bare TiN(100) surface, reaction Ru(EtCp)(NC4H4) → C11H12NRu* + H* (by C-H scission, with the H going to the surface's N; Ru(EtCp)(NC4H4) = (ethylcyclopentadienyl)(pyrrolyl)ruthenium), in-plane cell area 1.16 nm² | RPBE//r2SCAN+rVV10 (remark: not checked against measurements) | energy of the adsorbed products relative to the separated reactants: 1.31 eV
amorphous MoO3 with 4.1 OH per nm² (a model of molybdenum's native oxide), carrying the product of O-H* + Mo(NMe2)4 → O-Mo(NMe2)3* + HNMe2, reaction Mo(NMe2)3* + H2 → MoH(NMe2)2* + HNMe2, in-plane cell area 1.46 nm² | r2SCAN+rVV10 (remark: not checked against measurements; a structure isn't fully relaxed; its electronic state is in doubt; one patch of a glass that a learned potential made; the precursor's own reaction is doubtful) | energy of the separated products relative to the separated reactants: 0.75 eV | desorption energy of the gaseous by-product: 0.80 eV
2×1-reconstructed Si(100) with both atoms of each dimer terminated by one H apiece, reaction Mo(NtBu)2(NMe2)2 → MoC12H30N4(H)* (in which the surface's Si-H bond parts, with what it took from the surface in brackets; Mo(NtBu)2(NMe2)2 = bis(tert-butylimido)bis(dimethylamido)molybdenum), in-plane cell area 2.36 nm² | HSE06-D3(BJ)//r2SCAN+rVV10 (remark: not checked against measurements) | energy of the adsorbed products relative to the separated reactants: -0.67 eV
amorphous WO3 with 4.1 OH per nm² (a model of tungsten's native oxide), carrying the product of O-H* + RuCpEt(CO)2 → O-Ru(C5H5)(CO)2* + C2H6, reaction Ru(C5H5)(CO)2* + H2 → RuH(CO)2* + CpH, 1.46 nm² cell | HSE06-D3(BJ)//r2SCAN+rVV10 (remark: not checked against measurements; one patch of a glass that a learned potential made; other bonds change too; the precursor's own reaction is doubtful) | energy of the adsorbed products relative to the separated reactants: 0.95 eV | desorption energy of the gaseous by-product: 0.04 eV
clean Co(0001), reaction HfCp2Cl2 → C10H9Cl2Hf* + H* (by C-H scission; HfCp2Cl2 = dichlorobis(cyclopentadienyl)hafnium), in-plane cell area 0.84 nm² | r2SCAN+rVV10 (remark: not checked against measurements) | energy change from isolated reactants to adsorbed products, surface annealed: -2.08 eV
clean Cu(111), reaction Ru(EtCp)2 → C14H17Ru* + H* (by C-H scission; Ru(EtCp)2 = bis(ethylcyclopentadienyl)ruthenium) at a full inhibitor layer of thiophene (bound by thiophene → C4H3S* + ½ H2; 4.7 per nm²), in-plane cell area 1.48 nm² | optB88-vdW//r2SCAN+rVV10 (remark: not checked against measurements; the inhibitors move aside, over an unknown barrier) | energy of the adsorbed products relative to the separated reactants: 1.25 eV
disordered RuO2 layer on Ru(0001), with 3.8 OH per nm² (a model of ruthenium's native oxide), reaction RuCp2 → C10H9Ru* + H* (by C-H scission; RuCp2 = bis(cyclopentadienyl)ruthenium), 1.57 nm² cell | RPBE//r2SCAN+rVV10 (remark: not checked against measurements; its electronic state is in doubt; one patch of a glass that a learned potential made) | energy change from isolated reactants to adsorbed products, surface annealed: 2.50 eV
chlorinated monoclinic HfO2(-111), with 2.3 terminal Cl and 6.9 bridging Cl per nm², reaction Mo(CO)6 → Mo(CO)5* + CO, 1.31 nm² cell | ωB97M-V//r2SCAN+rVV10 (remark: not checked against measurements; includes the strain of a crowded layer) | energy of the adsorbed products relative to the separated reactants: 0.36 eV | energy of the separated products relative to the separated reactants: 0.54 eV | desorption energy of the gaseous by-product: 0.18 eV